DFT results

Q: What does GFN1-xTB (tight binding) give for GeSi5N8 [I-4] (remark: doubtful)?
A: The hole effective mass mh* harmonically averaged over directions is 2.355 m_e.

Task: estimate the rev-vdW-DF2 result for the gallium carbide Ga4C [P-43m].
Answer: volumetric mass density 5.904 g/cc, average nearest-neighbor distance ⟨dNN⟩ 2.055 angstrom, a 4.341 angstrom and average of the 4 shortest interatomic distances from the C site 2.055 angstrom